{"formula": "Cs11RbO3", "sg": "Pmn21", "xc": "r2SCAN+rVV10", "remark": "metallic, and in good metals electrons carry most of the heat", "Pugh ratio (K/G)": 2.98, "longitudinal wave velocity [km/s]": 1.19, "sound velocity v_T (shear mode) [km/s]": 0.57, "mean acoustic wave velocity [km/s]": 0.64, "Debye temperature θ_D [K]": 47, "minimum lattice contribution to the thermal conductivity [W/m-K]": 0.08}
{"formula": "La3Ge5", "sg": "No. 43", "xc": "r2SCAN meta-GGA", "average La Bader charge [e]": 1.45, "average Ge Bader charge [e]": -0.87}
{"formula": "K2OsO2(OH)4", "sg": "No. 139", "xc": "r2SCAN meta-GGA", "in-plane electron effective mass m*_ab [m_e]": 2.5, "electron effective mass along c [m_e]": 4.5}
{"formula": "LaZn2Al", "sg": "No. 63", "xc": "r2SCAN meta-GGA", "La 5d PDOS per atom integrated over occupied states": 2.8, "E_F-referenced center of mass of the occupied La 5d partial DOS [eV]": -2.26, "La 4f PDOS per atom integrated over occupied states": 0.2, "E_F-referenced center of mass of the occupied La 4f partial DOS [eV]": -1.54, "Zn 3d PDOS per atom integrated over occupied states": 9.9, "E_F-referenced center of mass of the occupied Zn 3d partial DOS [eV]": -7.49}
{"formula": "Mg5Pd6In", "sg": "Immm", "xc": "r2SCAN meta-GGA", "average Bader volume per Mg atom [Å3]": 5.5, "average Bader volume per Pd atom [Å3]": 24.6, "average Bader volume per In atom [Å3]": 17.1}
{"formula": "Rh4GaSi3", "sg": "No. 146", "xc": "r2SCAN meta-GGA", "elastic stiffness constant C15 [GPa]": -4.3}
{"formula": "LiMn2(PO4)2", "sg": "No. 4", "xc": "r2SCAN+U", "distance between the nearest phosphorus and oxygen atoms [Å]": 1.52, "distance between the nearest manganese and oxygen atoms [Å]": 1.92, "distance between the nearest lithium and oxygen atoms [Å]": 1.98}
{"formula": "Sc2CoNiGa10", "sg": "P4/mmm", "xc": "r2SCAN meta-GGA", "plasma energy ħω_p [eV]": 4.78, "√⟨v_F²⟩ [×10⁵ m/s]": 7.45, "product of resistivity and mean free path [×10⁻¹⁶ Ω m²]": 17.2, "lowest plasma frequency ω_p [eV]": 2.93, "largest principal plasma frequency [eV]": 5.47, "product of bulk resistivity and mean free path (ρ_0λ) along the optimal axis [×10⁻¹⁶ Ω m²]": 13.4}